DFT results

PBEsol predicts that ordered MnNi2Si0.5Ge0.5 (space group P4/mmm, #123) has a ρ of 8.148 g/cm³, a mean nearest-neighbor separation of 2.449 Å and a ⟨d⟩ from the Ni site to its 14 NNs of 2.632 Å.

r2SCAN gives RbRhS2 (space group R3m, #160) a ρ of 4.947 g/cm³, a mean nearest-neighbor separation of 2.615 Å, an a of 3.691 Å, a lattice parameter c of 21.54 Å and a ⟨d⟩ from the Rb site to its 16 NNs of 3.602 Å.